With harmonic transition-state theory on rev-vdW-DF2, we obtain for the decomposition of surface-bound CH3OH to surface-bound CH2OH and hydrogen adatom on Mo(110) (remark: this method missed its lab check on barriers) a log10 k_fwd (s⁻¹) at 200 °C of 6.2, a log10 k_fwd (s⁻¹) at 300 °C of 7.2, a log10 k_fwd (s⁻¹) at 400 °C of 7.9, a log₁₀(k_−1/s⁻¹), reverse step, per site with θ = 1 for each reacting adsorbate, T = 300 °C of 2.0 and a common logarithm of the reaction probability per molecule striking the surface from the gas at 300 °C of -1.9.

With harmonic transition-state theory on rev-vdW-DF2, we obtain for the reaction cymene* → cyclo[C(CH(CH3)2)CHCHC(CH2)CHCH]* + H* on Ru(0001) (cymene: p-cymene) (remark: this method missed its lab check on barriers) a log10 k_fwd (s⁻¹) at 200 °C of 11.9, a log10 k_fwd (s⁻¹) at 300 °C of 12.2, a log10 k_fwd (s⁻¹) at 400 °C of 12.3, a log₁₀(k_−1/s⁻¹), reverse step, per site with θ = 1 for each reacting adsorbate, T = 300 °C of 6.5 and a common logarithm of the reaction probability per molecule striking the surface from the gas at 300 °C of 0.0.